Task: estimate the PBEsol result for InGa2Al2P5 [R3m].
Answer: E_f -0.41 eV per atom

Task: estimate the MACE-MPA-0+D3(BJ) (machine-learned potential) result for In₂SeS [P6̄m2] (P6̄m2 configuration, 0% heteroatomic pairs).
Answer: E_f -0.55 eV per atom

Task: estimate the RPBE result for SbPbS2 [P63/mmc] (remark: doubtful: it includes the strain energy of another functional's geometry).
Answer: E_f -0.03 eV per atom

Q: What does PBEsol give for Zn₂HfSiO₆ [R3]?
A: The E_f is -2.39 eV per atom.

Q: What does PBEsol give for Ba₂PbSnO₆ [P4/mmm]?
A: The E_f is -2.02 eV per atom.

Q: What does PET-MAD-S 1.6 (machine-learned potential) give for PbMgCdSn₂S₅ [Amm2]?
A: The E_f is -0.75 eV per atom.

Q: What does SevenNet-0 (machine-learned potential) give for Pd₆Si₂Ge [P3] (remark: doubtful: it relaxed to a cell whose proportions differ from the given one's by over 8%)?
A: The E_f is -0.63 eV per atom.

Task: estimate the PET-OMat-S (machine-learned potential) result for InAlSe₃ [P6₃/mmc].
Answer: E_f -0.55 eV per atom